Formula	Case	Functional	Remark	Result
H interstitial near the amorphous Al2O3/amorphous InGa3Zn2O8 interface	0.1 Å inside a-InGa3Zn2O8 from interface 2, coordinated by 1 O (q = +1) or by 1 Ga and 1 In (q = -1)	HSE	one site in one model; one charge is only metastable; the glass itself may hold the carrier; includes a wider rearrangement of the stack; this method missed its lab check	ε(+1/-1) − E_VBM, a-InGa3Zn2O8 3.78 eV; EC − Et (+1/-1, a-InGa3Zn2O8) -0.92 eV; ε(+1/-1) − E_VBM, a-Al2O3 3.40 eV; EC − Et (+1/-1, a-Al2O3) 2.03 eV
oxygen vacancy (V_O) close to the interface between amorphous HfO2 and amorphous InGa3Zn2O8	a-InGa3Zn2O8 side, 1.7 Å from interface 2, local coordination 2 Ga + 1 In + 1 Zn	r²SCAN	one site in one model; a metastable level in HSE06; the glass itself may hold the carrier; includes a wider rearrangement of the stack; not converged with the cell's size; the same calculation in HSE06 missed its lab check	ε(+1/0) − E_VBM, a-InGa3Zn2O8 1.31 eV